{"compound": "BaCdAsI", "space_group": "P3̄m1, #164", "system": "temperature: 300, bands: hse06, carriers: electrons, doping: 19", "method": "derived from HSE06 and from r2SCAN's bands fitted to HSE06's (with spin-orbit coupling)", "calculated electronic band gap Eg with SOC included [eV]": 1.09}